DFT results

Ag1 Ge1 Sn1 Te3 in P21/m, no. 11 / r2SCAN+rVV10 / volume: 28.0 Å³ per atom
Pd1 Zn1 Zr2 in P4/mmm, no. 123 / DFT-r2SCAN / volume: 18.5 Å³ per atom
PbZnCl4 in I41/amd / r2SCAN+rVV10 / volume: 28.3 Å³ per atom
Cl1 Rb1 Te2 Th1 in P21/m, no. 11 / r2SCAN+rVV10 / volume: 40.1 Å³ per atom
SrMg3Ir2 in P6/mmm / DFT-r2SCAN / volume: 20.8 Å³ per atom
Ba1 Ga2 Mg9 in I41/amd, no. 141 / DFT-r2SCAN / volume: 23.8 Å³ per atom
K3 O12 U4 in R-3m, no. 166 / r2SCAN+U / volume: 16.4 Å³ per atom
P1 Sn3 Zr5 in P63/mcm, no. 193 / DFT-r2SCAN / volume: 21.2 Å³ per atom
La3 Sn2 Zn4 in C2/m, no. 12 / DFT-r2SCAN / volume: 25.4 Å³ per atom
La2AlGe2 in C2/m / DFT-r2SCAN / volume: 25.5 Å³ per atom
Ni3 Si2 Sr1 in P63/mmc, no. 194 / DFT-r2SCAN / volume: 15.8 Å³ per atom
O8 Pt3 Zn1 in R-3m, no. 166 / r2SCAN+rVV10 / volume: 11.6 Å³ per atom
Ga2 Ni8 Si1 in C2/m, no. 12 / DFT-r2SCAN / volume: 11.0 Å³ per atom
Ba3 Sn4 in P42/mnm, no. 136 / DFT-r2SCAN / volume: 37.9 Å³ per atom
Am4Zr3TiO14 in R-3m / DFT-r2SCAN / volume: 13.4 Å³ per atom
YbMo6Se8 in R-3 / DFT-r2SCAN / volume: 20.8 Å³ per atom